Q: What does r²SCAN+rVV10 give for a bilayer of α-In2Se3-type Ga2S3 (fourfold side up) on α-In2Se3-type Ga2S3 (fourfold side down) with its upper layer shifted 5/6 of the cell's long diagonal from AbBcA AbCcA stacking (sites lettered from the bottom, anions in capitals, AbBcA BcAaB is at 1/3) (remark: not checked against measurements)?
A: The energy relative to AbBcA BcAaB stacking is 43.74 meV per unit cell and the interlayer spacing between the facing atomic planes is 3.454 Å.